{"compound": "gas-phase reaction ScCp2Cl → ScCpCl + Cp", "method": "a collision-limit estimate on CCSD(T)//PBE0-D3(BJ) with Lindemann falloff", "remark": "not checked against measurements; the program warned about an electronic state", "common logarithm of an upper bound to k in s⁻¹ at 300 °C, N2 bath gas at 100 Pa": -21.0}
{"compound": "clean RuAl(110) slab", "system": "C atom (in C10H8Co; bonded to H, 2 C and Co; one of 8 alike) of reacted CoCp2 (split into C10H8Co (on Ru) and 2 × H (on Ru)), coverage 1.00 per nm²", "method": "r2SCAN ΔSCF on r2SCAN+rVV10 geometries", "remark": "not checked against measurements; other products may be lower", "XPS chemical shift of C 1s vs. C bonded to 4 H in CH4(g) (adsorbate-free surface work function added) [eV]": -1.55, "initial-state C 1s CLS vs C bonded to 4 H in CH4(g), after adding Φ of the adsorbate-free surface [eV]": 2.48, "screening contribution ΔE_scr to the C 1s XPS shift from C with 4 H nearest neighbours in CH4 vapour, after adding the surface's pre-adsorption work function [eV]": -4.03}